Calculated properties

splitting of RuCl2(CO)2* into RuCl2(CO)* and CO* on the (0001) face of ruthenium with preadsorbed oxygen at 9.8 × 10¹⁴ cm⁻² (A = 1.02 nm²) was studied in optB88-vdW//rev-vdW-DF2 (remark: the same calculation in rev-vdW-DF2 missed its lab check on clean surfaces' barriers; the barrier may be too high, as the path starts above the reactants' lowest state), where its activation barrier from the adsorbed reactant equals 1.01 eV and its energy of the transition state less that on the clean surface, both relative to the gas equals 2.83 eV.
Within ωB97M-V//ωB97X-D3(BJ), gaseous Au(CO) (name: carbonylgold) is found to have a change in the cation's energy on relaxing from the neutral's geometry of -0.36 eV and a change in the anion's energy on relaxing from the neutral's geometry of -0.42 eV.
Within HSE06-D3(BJ)//r2SCAN+rVV10, the reaction Ge-H* + Si2H6 → Ge-SiH3* + SiH4 on Si0.5Ge0.5(100)-(2×1):H (1 H per dimer atom) (supercell area of 1.22 nm²) (remark: r2SCAN+rVV10 missed its lab check on barriers; one random arrangement of the alloy) is found to have an activation barrier (from the adsorbed state) of 2.17 eV and a transition-state energy (relative to the separated reactants) of 1.62 eV.
Within DFT (r2SCAN), Co segregated at the Σ5 (210)[001] symmetric tilt grain boundary in bcc Nb (area per solute atom of 0.98 nm²) (remark: this method missed its lab check; the two sides sheared, so it depends on the coverage) is found to have a segregation energy from a substitutional site in bulk Nb (negative if bound) (most stable site) of -0.62 eV.
Within HSE06 on r2SCAN geometries, a Ga atom (bonded to 4 O; 3.31 Å from the defect) at an O vacancy (charge 0; the missing O was bonded to 2 In and 2 Zn; nearest metals In at 1.4 Å, Zn at 2.0 Å, Zn at 2.0 Å, Zn at 3.3 Å and Ga at 3.3 Å) in a-InGaZnO4 (cooling rate 270 K/ps) (remark: such values missed their lab check; a learned potential made the glass; the structure isn't a minimum in HSE06; includes a lasting rearrangement of the glass; the sign means little, as η is near 1) is found to have a quadrupole coupling C_Q of ⁷¹Ga of -13.8 MHz.
The reaction [C4H9S]* + HfCp2Cl2 → Cl* + [C4H9S]Hf(C5H5)2Cl (HfCp2Cl2 = dichlorobis(cyclopentadienyl)hafnium) at a full inhibitor layer of butanethiol (bound by BuSH + OH* → C4H9S* + H2O; 3.3 per nm²), less one molecule per cell, on a-HfO2 with a surface OH coverage of 6.7 per nm² (supercell area of 1.19 nm²) was studied in ωB97M-V//r2SCAN+rVV10 (remark: not checked against measurements; from a constrained structure, not a true saddle; one patch of a glass that a learned potential made; the constraint may raise the top; the products lie above the transition state), where its transition-state energy (relative to the separated reactants) equals -0.11 eV.
Within r2SCAN+rVV10, the etch step (*Si)GeH2Cl + HF(g) → *SiH + GeH2ClF(g) (HF breaking the last Ge-Si back bond) on slab of Si(111) whose top-layer atoms are each capped with one H (in-plane cell area of 1.15 nm²) is found to have a Ge-F distance at the transition state (a bond that the reaction forms) of 2.05 Å, a Si-H distance at the transition state (a bond that the reaction forms) of 1.90 Å, a F-H distance at the transition state (a bond that the reaction breaks) of 1.10 Å, a Ge-Si distance at the transition state (a bond that the reaction breaks) of 2.86 Å and a lower bound on the transition state's imaginary frequency of 644 cm-1.
Within r2SCAN+rVV10//rev-vdW-DF2, the reaction CH2NCH* → CH2* + HCN* on Hf/N-terminated HfN(100) (remark: the same calculation in rev-vdW-DF2 missed its lab check; the program warned about an electronic state) is found to have an activation barrier from the adsorbed reactant of 0.72 eV.
Within r2SCAN+rVV10 on rev-vdW-DF2 geometries, single Mg adatom on a free-standing pristine 1H-NbS2 monolayer (remark: not checked against measurements; noisy, as this method makes the sheet falsely magnetic) is found to have a barrier to pass through the sheet from where it lands of 4.41 eV.
Within harmonic transition-state theory on optB88-vdW//rev-vdW-DF2, *CH2C(O)CHCCH → *CH2CCHCCH + *O over Mo(110) (remark: the same calculation in rev-vdW-DF2 missed its lab check on barriers) is found to have a log10 of the forward rate constant in s⁻¹ (200 °C) of 5.2, a log10 of the forward rate constant in s⁻¹ (300 °C) of 6.6, a log10 of the forward rate constant in s⁻¹ (400 °C) of 7.6 and a log10 of the backward rate constant in s⁻¹ (300 °C, per site at unit coverages) of -5.8.
F-43m 3C-SiC with Bi impurities filling 3.7% of the C sites (N_Bi = 1.8×10²¹ cm⁻³) (neutral dopants in a periodic supercell, undoped r2SCAN lattice parameters, without SOC) was studied in TASK on r2SCAN geometries (remark: not checked against measurements), where its number of free electrons per dopant equals 1.
Within hybrid DFT (HSE06), Mg on Si's site next to Sn on Si's site in α-quartz SiO2 in P3221 (net spin 2 μB at charge +2 and 1 μB at charge +1, in a metastable form at charge +1) (remark: it has rearranged away from the named sites; the same atoms are lower as another defect; a real capture probably passes through an excited state; from an extrapolated curve; such barriers missed their lab check, and real ones can be far lower) is found to have a Marcus capture barrier (hole capture at charge +1) of 0.17 eV.
Within ωB97M-V//ωB97X-D3(BJ), gaseous Se(NH2)⁺ (singlet, cation of: amidoselenium) (remark: spin-contaminated) is found to have an electronic energy of the triplet relative to the singlet of 0.21 eV.
hydrolytic Si–Cl bond cleavage by aqueous acid (H3O⁺) in the Si(SiH3)3–Cl cluster model of halogen-etched Si (explicit solvation by 3 further H2O, 1 mol dm⁻³ etchant, by an associative mechanism) was studied in ωB97M-V/C-PCM//B3LYP-D4 (remark: this method missed its lab check; probably too high, as the hydronium must stay beside the bond), where its Gibbs energy barrier at 25 °C (largest rise from the reactants or any minimum reached first) equals 94.3 kJ/mol and its log10 of the Eyring rate per bond in s⁻¹ (25 °C, 1 mol/L of etchant) equals -3.7.
Within DFT-PBEsol, Ni impurity at the Sigma 11 (113) symmetric tilt boundary about [1-10] in fcc Cu (area per solute atom of 0.85 nm²) (remark: the same calculation in r2SCAN missed its lab check) is found to have a segregation energy from a substitutional site in bulk Cu (negative if bound) (most stable site) of 0.02 eV.
Within LAK on r2SCAN geometries, an In atom (neighbours O at 2.06, 2.07, 2.09, 2.21 and 2.31 Å; nearest metal Zn at 2.92 Å; 5.73 Å from the defect) at an O vacancy holding one H (charge 0; as H on metal; the missing O was bonded to 1 In, 1 Ga and 1 Zn; nearest metals Ga at 1.8 Å, Zn at 1.9 Å, In at 2.7 Å, Zn at 3.0 Å and Zn at 3.3 Å) in amorphous indium gallium zinc oxide with an atomic ratio of In:Ga:Zn = 2:1:2 (remark: not checked against measurements; a learned potential made the glass; it may ionize in a larger cell; the isotropic part lacks core polarization; this form is never the stable one in HSE06) is found to have an isotropic ¹¹⁵In hyperfine coupling of 112 MHz, a principal ¹¹⁵In hyperfine value (smallest in size) of 107 MHz, a principal ¹¹⁵In hyperfine value (middle in size) of 108 MHz and a principal ¹¹⁵In hyperfine value (largest in size) of 119 MHz.
Within r2SCAN+rVV10//rev-vdW-DF2, *C2H5 → *C2H4 + *H over Rh(211) (remark: not checked against measurements; the slab's lower magnetic state isn't used) is found to have a reaction energy (each species adsorbed separately) of -0.50 eV.
Within a mean-field microkinetic model on optB88-vdW//rev-vdW-DF2 (worse than guessing on published processes), RhCl3/Al(C2H5)3 thermal ALD of RhAl (RhCl3 dosed first) on Al/Rh-terminated RhAl(110) (doses: 10 Pa for 2 s then 100 Pa for 10 s, with 5 s purges) (remark: this model missed its lab check; growth from the precursor alone may be false; saturation is unsure, as dense layers rebuild the surface; unlimited, CVD-like growth from an endless supply of gas, off the film's composition, with solid C favoured) is found to have a net Al growth per cycle (400 °C) of 270 atoms/nm² and a net Rh growth per cycle (400 °C) of 1500 atoms/nm².
a Si dangling bond (back-bonded to two Ge and one O) near the HfO2/SiO2/Si0.75Ge0.25(001) interface with Si0.75Ge0.25 strained to Si (0.4 Å into the Si0.75Ge0.25 from interface 4, the lower (001) face of Si0.75Ge0.25 against SiO2, total charge -1, reaction: Si-H + H in a bond of the channel → bare Si + H2) was studied in HISS (remark: one path at one site in one model; the bonds that change differ from those named; the products have a lower arrangement; the same calculation in HSE06 missed its lab check), where its energy of the final state relative to the neutral dangling bond alone, H2 in the gas and an electron at the conduction edge of Si0.75Ge0.25 equals -0.07 eV.
Within scalar-relativistic r2SCAN, a two-atom system of uncharged Na and Ar in free space (lowest-energy spin-unrestricted solution found) is found to have an expectation value of S² (0.125 Å apart) of 0.75, an expectation value of S² (0.15 Å apart) of 0.75, an expectation value of S² (0.2 Å apart) of 0.75, an expectation value of S² (0.25 Å apart) of 0.75, an expectation value of S² (0.3 Å apart) of 1.15 and an expectation value of S² (0.35 Å apart) of 3.76.
layer of F adatoms on the Si-terminated (110) surface of Mo5Si3 (A = 1.01 nm²) was studied in rev-vdW-DF2 (remark: the surface itself rearranges; may be far too high, as forms that rebuild the surface were set aside), where its work function (16.9 per nm²) equals 6.76 eV and its mean Bader charge per adsorbate (16.9 per nm²) equals -0.80 e.
Within DFT-PBEsol, S substituting for Sc at the Σ5 (310)[001] symmetric tilt grain boundary in L1_2-Al3Sc (area per solute atom of 1.06 nm²) (remark: not checked against measurements; the solute relaxes over 1 Å off that site) is found to have a segregation energy from a substitutional site in bulk Al3Sc (negative if bound) (most stable site) of -1.64 eV.
lanthanum-doped tetragonal ZrO2 (space group P42/nmc) with La on 6.25% of its cation sites and compensating vacancies on 1.56% of its O sites (0 GPa, Zr30La2O63 quasirandom supercell, single configuration) was studied in DFT (LDA) (remark: not checked against measurements), where its mean optical permittivity equals 5.53.
Within TASK, Sn-on-Zn substitutional defect near the amorphous Al2O3/amorphous InGaZn4O7 heterointerface (z = 2.3 Å into amorphous InGaZn4O7, with z = 0 at interface 1) (remark: one site in one model; shallow levels aren't counted) is found to have a stable charge across the gap of amorphous InGaZn4O7 of 2 e.
Within r2SCAN ΔSCF on r2SCAN+rVV10 geometries, a Cl atom (bonded to Mo) of intact adsorbed MoOCl4 on NiSi(010) (clean surface, Pnma indexing, b = shortest axis) (adsorbate coverage of 0.89 per nm²) (remark: not checked against measurements; the thin slab distorts; the surface is metastable, as it has a lower form; at best metastable, as a reacted form is lower) is found to have an initial-state part of the Cl 2p3/2 shift (relative to Cl bonded to Mo in gaseous MoOCl4, after adding the adsorbate-free surface's work function) of -1.64 eV.
Within HSE06 on r2SCAN geometries, an O atom (bonded to 2 Ga and 1 Zn; 2.93 Å from the defect) at an O vacancy (charge +2; the missing O was bonded to 1 In, 2 Ga and 1 Zn; nearest metals Ga at 2.4 Å, Zn at 2.5 Å, In at 2.5 Å, Ga at 2.8 Å and Ga at 3.6 Å) in amorphous indium gallium zinc oxide with an atomic ratio of In:Ga:Zn = 1:2:1 (remark: such values missed their lab check; a learned potential made the glass) is found to have a quadrupole coupling C_Q of ¹⁷O of 4.72 MHz.
Ti(OiPr)4 adsorbed on β-Si3N4(0001) with 6.0 F and 6.0 NH per nm² (non-dissociative adsorption, θ = 0.67 nm⁻²) was studied in RPBE-D3//r2SCAN+rVV10 (remark: not checked against measurements), where its adsorption energy (negative if bound) equals -0.96 eV.
Within PBE0-D3(BJ)//ωB97X-D3(BJ), gas-phase negative ion formation via e⁻ + CF3SF5 → SF4CF3⁻ + F (parent molecule: trifluoromethylsulfur pentafluoride) (remark: not checked against measurements) is found to have a thermochemical threshold energy at 0 K of 0.13 eV.
MoO2Cl2 adsorbed on a full inhibitor layer of 1-octanethiol (bound by OctSH + OH* → C8H17S* + H2O; 4.5 per nm²) on a-Al2O3 with a surface OH coverage of 7.2 per nm² (A = 1.11 nm², P = 10 Pa) was studied in transition-state theory on HSE06-D3(BJ)//r2SCAN+rVV10 (remark: not checked against measurements; one patch of a glass that a learned potential made; the slab has a lower form; with estimated vibrations), where its log10 of the equilibrium fractional coverage by the intact molecule, ignoring reactions (400 °C) equals -10.0.
Within r2SCAN+rVV10, a substrate-free ZrO2 film with a thickness of 6 cation layers, cut parallel to the (100) plane of the polar Pca21 crystal (polar axis: c, adsorbed HF: 1 per face, cell area: 26 Å²) (remark: not checked against measurements) is found to have a spacing between cation layers 1 and 2 (counted from the surface, mean of both faces) of 2.648 Å, a spacing between cation layers 2 and 3 (counted from the surface, mean of both faces) of 2.644 Å and a spacing between cation layers 3 and 4 (counted from the surface, mean of both faces) of 2.643 Å.
the reaction HBr* + O* → OH* + Br* on W(110) was studied in optB88-vdW//rev-vdW-DF2 (remark: the same calculation in rev-vdW-DF2 missed its lab check; no saddle, as the path falls straight to the products; the top lies below the separated reactants or products), where its energy of the proposed path's top above the separately adsorbed reactants equals -0.10 eV.
Within RPBE + transition-state theory with r2SCAN vibrations, hexagonal TaSi2 in No. 180 (0.2 at% Si above stoichiometry) (remark: the same calculation in r2SCAN missed its lab check on diffusion in compounds; a lower path may exist) is found to have a Arrhenius activation energy at 300 °C of the net-transport (not tracer) diffusivity of whole formula units (in the basal plane) of 4.89 eV, a log10 of the net-transport (not tracer) diffusivity of whole formula units in cm²/s at 100 °C (in the basal plane) of -66.7, a log10 of the net-transport (not tracer) diffusivity of whole formula units in cm²/s at 300 °C (in the basal plane) of -44.1 and a log10 of the net-transport (not tracer) diffusivity of whole formula units in cm²/s at 400 °C (in the basal plane) of -37.7.